Compound & Symmetry & Case & Theory & Remark & Result \\
\hline
m-zirconium oxide & - & Fe at the Zr position (Fe$_\text{Zr}$), spin state with total moment 6 μB for defect charge +2 and 5 μB for defect charge +1 & DFT-r2SCAN & the spin is unsure; one charge would lose its carrier to a band; the host also self-traps holes; from an extrapolated curve; such barriers missed their lab check, and real ones can be far lower & classical activation energy for hole capture at charge +1, from the CC diagram 0.28 eV; Marcus barrier height for hole trapping at the defect with charge +1 0.27 eV \\
polar o-Hf$_{0.5}$Zr$_{0.5}$O$_{2}$ with 12.5% of the cations replaced by Ti & - & coherently strained (111) film, +2% biaxial, disorder represented by one Hf$_{14}$Zr$_{14}$Ti$_{4}$O$_{64}$ quasirandom cell, single ferroelectric domain, 1-axis long, 3-axis parallel to the fluorite-referenced polarization & r2SCAN+rVV10 & not checked against measurements & stiffness matrix element C44 79 GPa; stiffness matrix element C55 29 GPa; stiffness matrix element C66 95 GPa \\
Si (elemental silicon) & - & Cr–Zn complex (Cr$_\text{i}$–Zn$_\text{Si}$), charge state 0, S = 2, approximately Cs symmetry & DFT-HSE06 & - & N↑ − N↓ summed over all Cr atoms 3.73 electrons; N↑ − N↓ summed over all Si atoms 0.31 electrons; N↑ − N↓ summed over all Zn atoms -0.04 electrons \\
Al2Ga-coordinated S replacing an N dangling-bond atom near the SiO$_{2}$/Al$_{0.25}$Ga$_{0.75}$N interface on the polar faces of Al$_{0.25}$Ga$_{0.75}$N & - & 1.0 Å into the Al$_{0.25}$Ga$_{0.75}$N from its (000$\bar{1}$) nitrogen-face interface with SiO$_{2}$ (interface 2) & DFT-r2SCAN & one site in one model; shallow levels aren't counted & equilibrium defect charge state across the full band gap of Al$_{0.25}$Ga$_{0.75}$N 0.00 e \\
adsorbed RuF5 on Ru(0001) with preadsorbed C2H5 at 4.9 per nm² & - & A = 1.02 nm² & rev-vdW-DF2 & this method missed its lab check on clean surfaces; the layer rearranges into a higher form than its reference, and a lower one may exist; the layer has a lower arrangement that the search missed; the search may have missed a lower arrangement of the layer & adsorption energy, with more negative values meaning stronger binding -4.40 eV; coverage-induced change in adsorption energy from the clean surface (positive if weaker) 0.03 eV \\
TaN (tantalum mononitride) & P$\bar{6}$m2 & Os at the N position (Os$_\text{N}$), element-rich limits at μ$_{i}$ = μ$_{i}$(pure element) or where a vacancy formation energy reaches zero, other compounds neglected & optB86b-vdW on r2SCAN geometries & not checked against measurements; may not be converged with the cell's size & Os impurity formation energy in the Ta-rich limit, referenced to bulk Os 9.28 eV; Os impurity formation energy in the N-rich limit, referenced to bulk Os 11.95 eV \\
MgF$_{2}$ (magnesium difluoride) & P4$_{2}$/mnm & rutile-type, pulled along [001] with all other stress components at zero & DFT-r2SCAN & past the first instability in r2SCAN & d(Mg–F) of the most stretched bond at tensile strain ε = 35% 2.375 Å; d(Mg–F) of the most stretched bond at tensile strain ε = 37.5% 2.408 Å; d(Mg–F) of the most stretched bond at tensile strain ε = 40% 2.441 Å \\
Gd-doped polar orthorhombic Hf$_{0.75}$Zr$_{0.25}$O$_{2}$ (Pca2₁) with Gd on 6.25% of cation sites and charge-compensating vacancies on 1.56% of O sites & - & unstressed, disorder represented by a single Hf$_{23}$Zr$_{7}$Gd$_{2}$O$_{63}$ quasirandom cell & DFT-HSE06 & - & average clamped static dielectric constant 22.0; static dielectric tensor component ε$_{11}$ at fixed strain, with 1 along the long axis a 19.1; static dielectric constant along b at fixed strain 23.2; static dielectric tensor component ε$_{33}$ at fixed strain, with 3 along the polar axis c 23.5 \\
wurtzite beryllia & P6$_{3}$mc & H–vacancy complex (H$_\text{i}$–Va$_\text{O}$), charge -1, Cs symmetry, local vibrational mode: the highest of 3 & DFT-r2SCAN & - & harmonic frequency shift on replacing the defect's hydrogen with deuterium -670.5 cm^-1; harmonic isotopic frequency ratio ω_H/ω$_{D}$ (D substituted for the H atom of the defect) 1.392 \\
near-interface N dangling bond with two Si back bonds for Si$_{3}$N$_{4}$ on polar-oriented GaN & - & 2.4 Å into the amorphous Si3N4 from interface 2, the N face, (000-1), of GaN against Si3N4, total charge 0, reaction: N• + H2 → N-H + H & DFT-r2SCAN & one path at one site in one model; not checked against measurements & ΔE(∞), reactants and products each at infinite separation 0.57 eV \\
an N vacancy with added H near the interface of Al2O3 on GaN(0001) & - & 1.5 Å into the GaN from interface 1, the Ga face, (0001), of GaN against Al2O3 & HISS & one site in one model; the defect moves or rebonds away from this site; includes a wider rearrangement of the stack; the passivant doesn't stay bonded at the defect; its depth differs with its charge; not checked against measurements & binding energy of H relative to a free H atom (positive if bound), charge state +3 before and after binding 0.60 eV; binding energy of H relative to a free H atom (positive if bound), charge state +2 before and after binding 2.99 eV; binding energy relative to an isolated H atom (positive if bound) with the Fermi level at the valence band maximum of GaN 3.80 eV; energy released on binding a free H atom with the Fermi level in the middle of the GaN band gap 1.84 eV \\
the reaction AlH(N(CH3)2)* → Al(N(CH3)2)* + H* on Al-terminated NiAl(100) & - & - & r2SCAN+rVV10//rev-vdW-DF2 & the same calculation in rev-vdW-DF2 missed its lab check & forward barrier E$_{a}$,fwd, referenced to the adsorbed reactant 0.42 eV \\
am-In$_{2}$O$_{3}$ & - & In atom (bonded to 5 O; to 6 O without the defect; 2.34 Å from the defect) at an O vacancy (charge +2; the missing O was bonded to 4 In; nearest metals In at 2.3 Å, In at 2.5 Å, In at 2.5 Å, In at 2.7 Å and In at 3.7 Å) & HSE06 on r2SCAN geometries & such values missed their lab check, which had only other elements; a learned potential made the glass & ¹¹⁵In NMR quadrupolar coupling parameter C_Q -160 MHz \\
HfO$_{2}$ (hafnium dioxide) & Pca2$_{1}$ & Sc–C complex (Sc$_\text{Hf}$–C$_\text{O}$), charge 0, spin 1/2, on the O site with 3 Hf at a mean 2.10 Å, about C1 symmetry, nucleus: Sc with 6 O at 2.05 to 2.31 Å and 1 C at 2.21 Å, part of the defect, 2.21 Å from the atom with the most spin & DFT-HSE06 & transition-metal guests' couplings missed their lab check; this charge is never the stable one; the electron may be partly the host's own & scandium-45 isotropic hyperfine constant 0.65 MHz; anisotropic hyperfine constant b of ⁴⁵Sc (A∥ = a + 2b) 4.58 MHz \\
am-Ga$_{2}$O$_{3}$ & - & Ga atom (with a share of the trapped electrons; neighbours O at 1.88, 1.90, 2.06 and 2.08 Å; nearest metal Ga at 2.41 Å; 3.46 Å from the defect) at interstitial H (charge -1; as a hydroxyl; nearest metals Ga at 2.4 Å, Ga at 2.6 Å, Ga at 2.6 Å, Ga at 2.7 Å and Ga at 2.8 Å) & LAK on r2SCAN geometries & such values missed their lab check; a learned potential made the glass; metals trap two of the electrons; includes a lasting rearrangement of the glass & ⁷¹Ga quadrupole coupling constant (C_Q) -26.6 MHz; quadrupolar asymmetry parameter η$_{Q}$ 0.57 \\
CH$_{3}$CHCHC(CH$_{3}$)O on Al/Ru-terminated RuAl(110) & - & - & detailed balance with unit sticking on optB88-vdW//rev-vdW-DF2 & the same calculation in rev-vdW-DF2 missed its lab check on binding energies & log₁₀ of the desorption rate coefficient in s⁻¹ at 200 °C -5.7; log₁₀ of the desorption rate coefficient in s⁻¹ at 300 °C -1.3; log₁₀ of the desorption rate coefficient in s⁻¹ at 400 °C 1.7 \\
zircon-type hafnium orthosilicate & - & Ti–F complex (Ti$_\text{Hf}$–F$_\text{O}$), charge 0, spin 1/2, about Cs symmetry, nucleus: Si with 4 O at 1.62 to 1.63 Å, 3.45 Å from the atom with the most spin & PBEsol on HSE06 geometries & - & atomic spin population (Voronoi partitioning) 0.002 electrons \\
cubic scandium(III) oxide & - & N at the O position (N$_\text{O}$), spin state with total moment 1 μB for defect charge 0 and 0 μB for defect charge -1 & DFT-r2SCAN & such values missed their lab check & Franck–Condon energy E$_{FC}$ in final charge state 0, from the ground-state geometry of initial charge state -1 0.99 eV; HR factor, q = 0, starting at the q = -1 geometry 18; effective phonon energy ħΩ in charge state 0, along the 0/-1 configuration coordinate 49 meV; Franck–Condon energy E$_{FC}$ in final charge state -1, from the ground-state geometry of initial charge state 0 1.08 eV; HR factor, q = -1, starting at the q = 0 geometry 18; effective phonon energy ħΩ in charge state -1, along the 0/-1 configuration coordinate 54 meV \\
V_O+H complex in a-InMgO with In:Mg = 5:1 & - & E$_{F}$ = E$_{CBM}$, μ referenced to ½O$_{2}$ and ½H$_{2}$ & DD-PBE0 & a learned potential made the glass; not checked against measurements; only 6 of 12 sites gave a value; some of its traps are shallow in r2SCAN, and may ionise in a larger cell & std. dev. of formation energy over sites, q = -1 0.82 eV \\
reaction Co(tmeda)Cl2* → Co(tmeda)Cl* + Cl* on Si-terminated CoSi2(111) precovered with 2.7 N(CH3)2 per nm² & - & 1.49 nm² cell, tmeda: tetramethylethylenediamine & RPBE//rev-vdW-DF2 & a bond is so stretched that an adsorbate may be little more than its pieces; includes a transfer of charge that depends on the cell, and is probably overstated; only an estimate, as no saddle converged; the reactant is unbound in this method, so this means little & forward barrier E$_{a}$,fwd, referenced to the adsorbed reactant 0.07 eV \\
Al-N bond cleavage of AlF$_{2}$(H$_{2}$O)-NHAl(OH)$_{2}$(H$_{2}$O) by aqueous H$_{2}$O$_{2}$ on a path conserving the O-O bond of H$_{2}$O$_{2}$, with AlF$_{2}$(H$_{2}$O)-NHAl(OH)$_{2}$(H$_{2}$O) a cluster model of AlN & - & 3 additional explicit H₂O, etchant at 1 mol L⁻¹, path starting with binding of the new group at the metal center & PBE0-D3(BJ)/SMD//B3LYP-D4 & this method missed its lab check; the metal has fewer neighbors than in many solids, so may react far more easily than its film; the metal may hold too few waters; ωB97M-V's barriers on metals are below measured ones; forms with a further bridge, which can be much lower, were left out & Gibbs free energy of activation ΔG‡ at 25 °C for the greatest climb from the reactants or any previously reached minimum 60.1 kJ mol⁻¹; log10 of the pseudo-first-order Eyring rate constant per bond in s⁻¹ at 25 °C and 1 mol/L etchant 2.3 \\
interstitial oxygen near the interface of SiO$_{2}$ on Si$_{3}$N$_{4}$ & - & 3.0 Å into the amorphous SiO2 from interface 1, bonded to 2 Si at charge 0, bonded to 2 Si at charge -2, Fermi level at the VBM of amorphous Si3N4, against O2 molecules & DFT-HSE06 & one site in one model; the defect moves or rebonds away from this site; not checked against measurements & formation energy, charge state 0 1.12 eV \\
polar orthorhombic (Pca21) HfO2 with La on 6.25% of the cation sites and compensating vacancies on 1.56% of the O sites & - & (001) film at 0% biaxial strain, one quasi-random Hf30La2O63 cell, single domain, axis 1 the long one and 3 along the polarization as counted from fluorite & DFT (LDA) & not checked against measurements & effective thin-film piezoelectric coefficient d$_{33}$,f (substrate-clamped, along the surface normal) -4.15 pm/V \\
amorphous 10:1:1 indium-gallium-zinc oxide & - & O atom (neighbours Ga at 1.84 Å (which has 4 O), In at 2.02 Å (6 O), In at 2.10 Å (6 O); 2.98 Å from the defect) at an O vacancy (charge 0; the missing O was bonded to 2 Ga and 1 Zn; nearest metals Ga at 1.5 Å, Ga at 1.7 Å, Zn at 2.1 Å, Ga at 3.2 Å and In at 3.5 Å) & LAK ΔSCF on r2SCAN geometries & not checked against measurements; a learned potential made the glass; it may ionize in a larger cell & ΔE$_{B}$(O 1s) with respect to the pristine-film O average -0.37 eV \\
decomposition of SiCl$_{3}$N(CH$_{3}$)$_{2}$* into SiCl$_{2}$N(CH$_{3}$)$_{2}$* and Cl* over the Mo/Si-terminated (110) facet of MoSi$_{2}$ in its tetragonal phase & - & - & rev-vdW-DF2 & this method missed its lab check; no saddle was found on the path & maximum energy along the proposed reaction path, relative to the adsorbed reactant 0.00 eV; energy of the highest point on the proposed path relative to the gas-phase reactant -1.71 eV \\
a-SiO$_{2}$ (1.4 free OH nm⁻²) & - & etch step (*O)3Si(OH) + H2O(g) → (*O)2Si(OH)2 + *OH (H2O breaking the Si-O back bond), initial coordination shell of the reacting Si: 4 O at 1.62, 1.63, 1.65 and 1.66 Å, scissile bond 1.66 Å, supercell area 1.45 nm² & rev-vdW-DF2//r2SCAN+rVV10 & r2SCAN+rVV10 missed its lab check on barriers; one patch of a glass that a learned potential made; one site of one small amorphous model; the surface is metastable, as it has a lower form & activation energy E$_{a}$ with respect to the adsorbed reactant state 0.59 eV; transition-state energy relative to the separated reactants -0.12 eV; reverse barrier height 1.35 eV \\
a-GaZnO (Ga:Zn = 5:1) & - & Ga atom (bonded to 4 O; 3.47 Å from the defect) at interstitial H (charge -1; as a hydroxyl; nearest metals Ga at 2.5 Å, Ga at 2.8 Å, Ga at 2.8 Å, Ga at 2.8 Å and Zn at 3.2 Å) & LAK on r2SCAN geometries & such values missed their lab check; a learned potential made the glass; metals trap two of the electrons & ⁷¹Ga quadrupole coupling constant (C_Q) 24.5 MHz \\
amorphous In-Ga-Zn oxide (In:Ga:Zn = 2:1:1) & - & O atom (bonded to 2 In and 1 Ga; 2.64 Å from the defect) at interstitial H (charge -1; as a hydroxyl; nearest metals Zn at 2.6 Å, In at 2.7 Å, In at 3.0 Å, In at 3.1 Å and In at 3.1 Å) & DFT-r2SCAN & not checked against measurements; a learned potential made the glass; metals trap two of the electrons, and in HSE06 such forms are almost never as stable as charge +1; includes a lasting rearrangement of the glass; without the cell's charged background, about 0.2 eV higher per unit of positive charge; with the core hole its sign may differ & initial-state O 1s core-level shift (CLS) from the mean O binding energy in the defect-free film -0.42 eV; initial-state O 1s core-level shift (CLS) from the same atom's binding energy in the pristine structure -0.23 eV \\
perovskite BaZrO$_{3}$:Al,Nb (1 Al_Zr + 1 Nb_Zr per 8 f.u.) & - & lowest arrangement found, stress-free, space group Pm-3m, pseudocubic axes a ≤ b ≤ c & PBEsol on r2SCAN+rVV10 geometries & this method missed its lab check & high-frequency dielectric constant along a 5.01; optical dielectric constant along the b axis 5.01; electronic (ion-clamped) permittivity along c 5.01 \\
2H-MoSe$_{2}$:Cl (P63/mmc, [Cl] = 3.2×10²⁰ cm⁻³, 1% of Se sites) & - & bulk layered crystal, periodic neutral dopants, undoped r2SCAN+rVV10 lattice, site symmetry 3m, no SOC & LAK on r2SCAN+rVV10 geometries & not checked against measurements; another form is close in energy, and other methods may prefer it; its carriers are neither clearly free nor bound & Cl character at the bottom of the conduction band 1.3 %; difference in conduction band edge energy between spin channels (minority minus majority) 0.034 eV \\
reaction Ni(cyclo[CCHCHCHCH])(Cp)* → Ni(Cp)* + cyclo[CCHCHCHCH]* on Ni/Si-terminated NiSi(010) (axes b < a < c) & - & - & r2SCAN+rVV10//rev-vdW-DF2 & this method puts whole depositions too far uphill; an adsorbate's ring lies on the surface, and has nearly left its metal & energy of reaction with all species adsorbed separately -0.67 eV \\
the reaction Mo((CH3)3CN)2Cl2* → Mo(CH3C(CH2)(CH3)N)((CH3)3CN)Cl2* + H* on Mo(110) precovered with 9.1 NH per nm² & - & 1.75 nm² cell & optB88-vdW//rev-vdW-DF2 & the same calculation in rev-vdW-DF2 missed its lab check on clean surfaces' barriers; the layer has a lower arrangement that the search missed; the layer rearranges into a higher form than its reference, and a lower one may exist & transition-state level on the energy profile, with the gas-phase reactant as zero -2.32 eV; difference in gas-referenced transition-state energy between the covered and clean surfaces (covered − clean) 2.41 eV \\